DFT results

We ran PBEsol at r²SCAN's lattice on B on Si's site next to Te on Si's site in diamond cubic Si (Fd-3m) (charge 0, Cs but nearly C3v symmetry, local vibrational mode: the highest of 2) and found that its harmonic wavenumber for a supercell of 64 lattice sites with single-k-point sampling is 658 cm⁻¹. We ran r²SCAN+rVV10 on a loss peak (mostly the antisymmetric N-H stretch of weakly hydrogen-bonded NH2 bonded to Si) in the infrared difference spectrum (after less before, reacting groups only, field normal to the surface, 20 cm-1 line width) of the step N-H* + Hf(NEtMe)4 → N-Hf(NEtMe)3* + HNEtMe on (0001) surface of β-Si₃N₄ bearing 6.0 NH₂ and 6.0 NH per square nanometer (simulation cell of 1.5 nm²) (remark: such values missed their lab check in r2SCAN+rVV10; the product may have lower forms) and found that its wave number (harmonic) is 3601 cm⁻¹.